At the SevenNet-l3i5 (machine-learned potential) level, Cu<sub>7</sub>Ni<sub>2</sub> (P-31m, no. 162) shows a formation energy of 0.01 eV atom⁻¹.
At the GGA-PBEsol level, SnSc<sub>5</sub>Te<sub>4</sub> (I4/m, no. 87) shows a formation energy of -1.09 eV atom⁻¹.
According to r²SCAN, PtCo<sub>6</sub>Rh (P4/mmm, no. 123) (remark: doubtful: it includes the strain energy of another functional's geometry) has a formation energy of -0.06 eV atom⁻¹.
According to RPA@r2SCAN, TiNa<sub>2</sub>N<sub>2</sub> (P-3m1, no. 164) has a formation energy of -0.62 eV atom⁻¹.
According to RPA@r2SCAN, AuBa<sub>2</sub>N (R-3m, no. 166) has a formation energy of -0.62 eV atom⁻¹.
According to PET-OMat-S (machine-learned potential), FeLi<sub>4</sub>N<sub>2</sub> (Immm, no. 71) has a formation energy of -0.33 eV atom⁻¹.
At the r²SCAN level, Mg<sub>2</sub>Ge<sub>3</sub> (Pnnm, no. 58) shows a formation energy of 0.10 eV atom⁻¹.
At the MS-B86bl level, AlHg<sub>5</sub>Ag<sub>4</sub> (P4/mmm, no. 123) (remark: doubtful: it includes the strain energy of another functional's geometry) shows a formation energy of 0.04 eV atom⁻¹.
According to optPBE-vdW, Pt<sub>2</sub>HfSe<sub>6</sub> (C2/m, no. 12) has a formation energy of -0.67 eV atom⁻¹.
At the PET-OMat-S (machine-learned potential) level, Al<sub>4</sub>NiPtAgCu (Pmmm, no. 47) shows a formation energy of -0.45 eV atom⁻¹.
According to HSE06, BeRbP (P6<sub>3</sub>/mmc, no. 194) has a formation energy of -0.42 eV atom⁻¹.
At the SCAN+rVV10 level, Ca<sub>4</sub>As<sub>2</sub>ClI (R-3m, no. 166) (remark: doubtful: it includes the strain energy of another functional's geometry) shows a formation energy of -1.79 eV atom⁻¹.
According to HSE06, ordered Cs<sub>1.5</sub>Rb<sub>0.5</sub>Se (I-42d, no. 122) has a formation energy of -1.17 eV atom⁻¹.
According to SevenNet-0 (machine-learned potential), CaSb2O4 (I4/mmm) has a formation energy of -1.70 eV atom⁻¹.
According to MS2, RuAg (Pm-3m, no. 221) has a formation energy of 0.93 eV atom⁻¹.
According to GGA-PBEsol, GeHgS<sub>2</sub> (P3m1, no. 156) has a formation energy of -0.17 eV atom⁻¹.